According to PET-OMAD-S (machine-learned potential), the titanium tantalum silicide TiTaSi4 (Amm2, no. 38) has a formation energy from the elements of -0.55 eV/atom.
According to DFT (PBE), intermetallic Ta6In5 (P6_3/mmc, no. 194) has a formation energy from the elements of 0.20 eV/atom.
According to PET-OMat-S (machine-learned potential), WTa (Ama2) has a formation energy from the elements of 0.06 eV/atom.
At the r2SCAN+D4 level, a sheet of bismuth selenide Bi3Se4 (R-3m, no. 166) (thickness 1 layer) shows a formation energy from the elements of -0.32 eV/atom.
At the optB88-vdW level, a sheet of Mo2S3Se (P2_1/m, no. 11) (thickness 1 layer) shows a formation energy from the elements of -0.88 eV/atom.
At the PET-OMat-S (machine-learned potential) level, vacancy-ordered double perovskite Cs2SnCl6 (Fm-3m) shows a formation energy from the elements of -1.72 eV/atom.
According to DFT-LDA, SnSi2O6 (C222) has a formation energy from the elements of -2.58 eV/atom.
At the DFT (PBEsol) level, Zr4C3N (Pm-3m, no. 221) shows a formation energy from the elements of -1.23 eV/atom.